Computed values

formula	system	theory	remark	result
bare W(110)	tetrakis(dimethylamido)hafnium adsorbed on a full inhibitor layer of pentanenitrile (bound by BuCN → C5H8N* + ½ H2; 2.7 per nm²), less one molecule per cell,, 1.48 nm² cell	r2SCAN+rVV10	-	shortest distance from the molecule's H to the surface's W 2.45 Å; height of the precursor's Hf above the undisturbed layer's top heavy atom 2.5 Å; net Bader charge of the adsorbed molecule -0.03 e
bare tetragonal W2N(001), β-Mo2N-type	bis(ethylcyclopentadienyl)ruthenium adsorbed on a full inhibitor layer of (dimethylamino)trimethylsilane (bound by SiMe3(NMe2) → SiC5H14N* + ½ H2; 2.0 per nm²), 1.46 nm² cell	r2SCAN+rVV10	its electronic state is in doubt; the slab has a lower form	shortest distance from the molecule's H to the surface's W 2.82 Å; height of the precursor's Ru above the undisturbed layer's top heavy atom 1.5 Å; net Bader charge of the adsorbed molecule -0.05 e